Formula & System & Method & Remark & Result \\
\hline
amorphous gallium-zinc oxide (1:5 Ga:Zn) & hydroxyl's H at interstitial H (charge +1) & LAK on r2SCAN geometries & such values missed their lab check, which had only other elements; a learned potential made the glass; some sites include a lasting rearrangement of the glass & avg. absolute ²H QCC (C_Q, 28 sites) 0.240 MHz; minimum magnitude of the ²H quadrupolar coupling constant C_Q over 28 sites 0.162 MHz; max abs(C_Q) for ²H over 28 sites 0.299 MHz; spread (1 s.d.) in the absolute value of the nuclear quadrupole coupling constant C_Q of ²H among 28 sites 0.047 MHz; unsigned quadrupolar coupling C_Q of the ²H nucleus, average of the 5 sites where its oxygen atom has bonds to 1 Ga and 2 Zn 0.237 MHz; ⟨abs(C_Q)⟩ of ²H over 19 sites whose O is bonded to 3 Zn 0.244 MHz \\
amorphous gallium-zinc oxide (1:2 Ga:Zn) & H on metal at an O vacancy holding one H (charge -1; with two electrons trapped on metals) & LAK on r2SCAN geometries & such values missed their lab check, which had only other elements; a learned potential made the glass; some sites may ionize in a larger cell; some sites include a lasting rearrangement of the glass; most sites are probably less stable than at charge +1 & size of the quadrupole coupling C_Q of ²H, mean over the 3 sites where it's bonded to 1 Zn 0.073 MHz; size of the quadrupole coupling C_Q of ²H, mean over the 9 sites where it's bonded to 2 Zn 0.058 MHz \\
amorphous phase of In-Ga-Zn-O with 2:3:1 cation stoichiometry & hydroxyl's H at an O vacancy holding two H (charge +2) & LAK on r2SCAN geometries & such values missed their lab check, which had only other elements; a learned potential made the glass; some sites include a lasting rearrangement of the glass & avg. absolute ²H QCC (C_Q, 8 sites) 0.263 MHz; minimum magnitude of the ²H quadrupolar coupling constant C_Q over 8 sites 0.214 MHz; max abs(C_Q) for ²H over 8 sites 0.290 MHz; spread (1 s.d.) in the absolute value of the nuclear quadrupole coupling constant C_Q of ²H among 8 sites 0.027 MHz \\
amorphous phase of In-Ga-Zn-O with 4:1:1 cation stoichiometry & hydroxyl's H at interstitial H (charge -1; with two electrons trapped on metals) & r2SCAN & such values missed their lab check, which had only other elements; a learned potential made the glass; some sites may ionize in a larger cell; some sites aren't minima in HSE06; most sites include a lasting rearrangement of the glass; most sites are probably less stable than at charge +1 & avg. absolute ²H QCC (C_Q, 30 sites) 0.242 MHz; minimum magnitude of the ²H quadrupolar coupling constant C_Q over 30 sites 0.140 MHz; max abs(C_Q) for ²H over 30 sites 0.298 MHz; spread (1 s.d.) in the absolute value of the nuclear quadrupole coupling constant C_Q of ²H among 30 sites 0.047 MHz; ⟨abs(C_Q)⟩ of ²H over 7 sites whose O is bonded to 2 In 0.223 MHz; unsigned quadrupolar coupling C_Q of the ²H nucleus, average of the 7 sites where its oxygen atom has bonds to 2 In and 1 Zn 0.243 MHz \\